Computed values

| formula | symmetry | theory | result |
|---|---|---|---|
| Nb2Si2O8(SO4) | Cc, monoclinic | r2SCAN shifted to the HSE06 gap | direct optical absorption onset E_onset at 1 μm⁻¹ 4.93 eV; computed offset of the absorption onset above the band gap 0.08 eV; direct optical absorption onset E_onset at 10 μm⁻¹ 5.33 eV; α at 589 nm (direct transitions only) 0.00 per μm; ideal solar cell efficiency for a 0.5 μm thick absorber with direct absorption only 0.0 % |
| V4C2SbS | P-6m2, hexagonal | r2SCAN | D(E_F) with spin-orbit interaction 0.60 per eV per atom |